DFT-PBEsol gives L21 Co₂FeAl(110) (8.0 Å thick film) a mean distance to the nearest neighbour of 2.388 Å, a distance between the film's outermost nuclei of 6.243 Å and a shortest distance between two atoms of 2.362 Å.
DFT-PBE gives the (110) facet of cubic AlN (aluminium nitride) (space group F4̄3m) (15.5 Å thick film) (remark: doubtful: it includes the strain energy of another functional's geometry) a surface energy of 2.38 J/m².
DFT-PBE gives a neutral Pt vacancy (next to 11 Pt and 1 Ti) in TiPt8 (space group I4/mmm) (27-atom cell) a density of states within about 0.4 eV of the Fermi level of 0.864 states/eV per atom.
DFT (r2SCAN) gives the Nb_{W} defect in tetragonal ordered W₀.₅Mo₀.₅O₃ (space group P4mm) (substituted fraction x = 1/4) (remark: doubtful: it includes the strain energy of another functional's geometry) a substitution energy of 0.14 eV.
DFT-PBE gives the Cl_{Se} defect (site 2 of 5) in trigonal Cd₃Mg₃SSe₅ (space group P3m1) (substituted fraction x = 1/20) (remark: doubtful) a substitution energy of 0.51 eV.
DFT-PBE gives the Al_{Be} defect in trigonal BeBr₂ (beryllium dibromide) (space group P3₁21) (substituted fraction x = 1/9) a substitution energy of 1.37 eV.
optB88-vdW gives monoclinic Rb₂KNaS₆ (space group Cm) (remark: doubtful: the cell and its end members may not have kept one structure) an energy of mixing from RbKS3 and RbNaS3 in the Cmc21 structure of 6.205 meV/atom.
PBE+D3(BJ) gives a two-dimensional (2D) nanosheet of monoclinic BiSb₃S₃Te₃ (space group Cm) (1 ML) (remark: doubtful) a hole mass (harmonic mean over directions) of 0.492 m_e.
MACE-MPA-0 (machine-learned potential) predicts that a neutral Zn-on-Mg antisite in MgZn3O4 (space group Pm) (32-atom cell, from the pure elements) has a formation energy of 2.41 eV.
DFT-PBEsol gives Li3Ga2 (space group R-3m) a density of states within about 0.2 eV of the Fermi level of 0.187 states/eV per atom.
MACE-MPA-0+D3(BJ) (machine-learned potential) gives a neutral Te vacancy (next to 2 Bi and 1 Sb) in a sheet of BiSbSeTe2 (20-atom cell, from the pure elements) a formation energy of 1.23 eV.
DFT (LDA) gives trigonal ordered CdSe₀.₅Te₀.₅(112̄0) (space group P3m1) (6.8 Å thick film) an electron affinity of 3.85 eV.
DFT (LDA) gives the V_{O}[0] defect (site 1 of 3) in paraelectric caesium dihydrogen phosphate (32 atoms/cell) a theoretical widest gap near the Fermi level of 5.629 eV and a theoretical gap between filled and empty levels of 5.629 eV.
DFT-PBEsol predicts that the V_{Ni}[0] defect in awaruite (Ni₃Fe) (32 atoms/cell) has a density of states within about 0.4 eV of the Fermi level of 0.862 states/eV per atom, a spin polarisation near the Fermi level of -55.53 %, a net spin moment of the cell of 37.16 μB and a largest spin moment on one atom of 2.878 μB.
DFT (r2SCAN) predicts that rhombohedral NbSiC₂(112̄0) (space group R3m) (6.4 Å thick film) has a surface energy of 1.80 J/m².
DFT (LDA) gives 3R-MoS2 (space group R3m) a theoretical smallest direct gap of 1.810 eV.